Simulation summary

rhombohedral Cs2CdU3S8 (R3m) | r2SCAN+rVV10 | electron DOS mass mde 4.5 m0 | effective DOS Nc (T = 300 K) 2.4e+20 per cm³ | energy separation to the next conduction band of the same spin 0.03 eV | energy of the opposite-spin conduction band minimum above the CBM 0.86 eV | effective mass of holes 21 m0 | density of states effective mass of holes 10 m0
Na2Pb(CO3)2 (R-3) | r2SCAN shifted to the HSE06 gap + spin-orbit coupling | RI (long-wavelength limit) 1.75 | ion-clamped dielectric constant 3.08 | refractive index at a wavelength of 589 nm 1.79 | birefringence in the long-wavelength limit 0.142 | optical birefringence at 589 nm 0.160 | reciprocal dispersive power 26